Simulation summary

TaRu2Au in P4/mmm was studied in r2SCAN, where its interband ε2 (0.5 eV) equals 22, its interband ε2 (0.75 eV) equals 29, its interband ε2 (1 eV) equals 29, its interband ε2 (1.25 eV) equals 26, its interband ε2 (1.5 eV) equals 30 and its interband ε2 (2 eV) equals 38.

Within r2SCAN, La2Cu4Zn3Ga in P-4m2 is found to have an interband ε2 (0.5 eV) of 98, an interband ε2 (0.75 eV) of 64, an interband ε2 (1 eV) of 51, an interband ε2 (1.25 eV) of 38, an interband ε2 (1.5 eV) of 24 and an interband ε2 (2 eV) of 14.

Mg5In2Ga5 in C2/m was studied in r2SCAN, where its interband ε2 (3 eV) equals 8.2 and its interband ε2 (5 eV) equals 1.6.

Within r²SCAN+rVV10, InBi in P4/nmm is found to have an interband ε2 (3 eV) of 15 and an interband ε2 (5 eV) of 5.6.

Within r2SCAN, La3Ru2Cu4 in C2/m is found to have an interband ε2 (3 eV) of 15 and an interband ε2 (5 eV) of 5.6.

Within r2SCAN, CuCoPdS4 in Imma is found to have an interband ε2 (0.5 eV) of 0.90, an interband ε2 (0.75 eV) of 8.2, an interband ε2 (1 eV) of 13, an interband ε2 (1.25 eV) of 16, an interband ε2 (1.5 eV) of 22 and an interband ε2 (2 eV) of 18.

Within r2SCAN, ZrNiZn5 in P4/mmm is found to have an interband ε2 (0.5 eV) of 64, an interband ε2 (0.75 eV) of 37, an interband ε2 (1 eV) of 23, an interband ε2 (1.25 eV) of 22, an interband ε2 (1.5 eV) of 18 and an interband ε2 (2 eV) of 12.

Within r2SCAN, CrNiAs in P-62m is found to have an interband ε2 (0.5 eV) of 31, an interband ε2 (0.75 eV) of 30, an interband ε2 (1 eV) of 29, an interband ε2 (1.25 eV) of 25, an interband ε2 (1.5 eV) of 23 and an interband ε2 (2 eV) of 19.

Within r2SCAN, SrPtGa2Si in Imm2 is found to have an interband ε2 (0.5 eV) of 25, an interband ε2 (0.75 eV) of 21, an interband ε2 (1 eV) of 28, an interband ε2 (1.25 eV) of 23, an interband ε2 (1.5 eV) of 15 and an interband ε2 (2 eV) of 17.

Within r2SCAN, Sc2GeSe in R-3m is found to have an interband ε2 (3 eV) of 10 and an interband ε2 (5 eV) of 7.8.

Within r2SCAN, Ti2MnRh3 in Cmmm is found to have an interband ε2 (3 eV) of 26 and an interband ε2 (5 eV) of 11.

CuZn4Ga in I4/mcm was studied in r2SCAN, where its interband ε2 (0.5 eV) equals 104, its interband ε2 (0.75 eV) equals 89, its interband ε2 (1 eV) equals 47, its interband ε2 (1.25 eV) equals 41, its interband ε2 (1.5 eV) equals 37 and its interband ε2 (2 eV) equals 28.

Y4Mg3Al in R-3m was studied in r2SCAN, where its interband ε2 (0.5 eV) equals 35, its interband ε2 (0.75 eV) equals 19, its interband ε2 (1 eV) equals 19, its interband ε2 (1.25 eV) equals 22, its interband ε2 (1.5 eV) equals 24 and its interband ε2 (2 eV) equals 18.

Within r2SCAN, LaNiPdGa in P-6m2 is found to have an interband ε2 (0.5 eV) of 65, an interband ε2 (0.75 eV) of 36, an interband ε2 (1 eV) of 23, an interband ε2 (1.25 eV) of 13, an interband ε2 (1.5 eV) of 14 and an interband ε2 (2 eV) of 18.

Nb2Fe3Zn in P6_3/mmc was studied in r2SCAN, where its interband ε2 (3 eV) equals 18 and its interband ε2 (5 eV) equals 8.3.

La2MgNi2 in Immm was studied in r2SCAN, where its interband ε2 (0.5 eV) equals 70, its interband ε2 (0.75 eV) equals 49, its interband ε2 (1 eV) equals 37, its interband ε2 (1.25 eV) equals 29, its interband ε2 (1.5 eV) equals 26 and its interband ε2 (2 eV) equals 19.

Within r2SCAN, Nb7B6C3 in Cmmm is found to have an interband ε2 (0.5 eV) of 55, an interband ε2 (0.75 eV) of 45, an interband ε2 (1 eV) of 35, an interband ε2 (1.25 eV) of 28, an interband ε2 (1.5 eV) of 28 and an interband ε2 (2 eV) of 35.

Within r2SCAN, Sc2NiCuC in P4/mmm is found to have an interband ε2 (3 eV) of 9.1 and an interband ε2 (5 eV) of 7.4.

Within r2SCAN, Ag2BiSnSe4 in R3m is found to have an interband ε2 (3 eV) of 22 and an interband ε2 (5 eV) of 4.2.

Ca3Mg2Rh in C2/c was studied in r2SCAN, where its interband ε2 (3 eV) equals 5.4 and its interband ε2 (5 eV) equals 2.9.

Within r2SCAN, YScNi2Al in Imm2 is found to have an interband ε2 (3 eV) of 13 and an interband ε2 (5 eV) of 5.8.

Within r2SCAN, NbGa2Al in I-4m2 is found to have an interband ε2 (3 eV) of 31 and an interband ε2 (5 eV) of 19.

Within r2SCAN, Pd6AuIn in P-6m2 is found to have an interband ε2 (3 eV) of 11 and an interband ε2 (5 eV) of 5.5.

Within r2SCAN, Sc3AgGa12 in P4/mmm is found to have an interband ε2 (0.5 eV) of 98, an interband ε2 (0.75 eV) of 73, an interband ε2 (1 eV) of 75, an interband ε2 (1.25 eV) of 64, an interband ε2 (1.5 eV) of 51 and an interband ε2 (2 eV) of 35.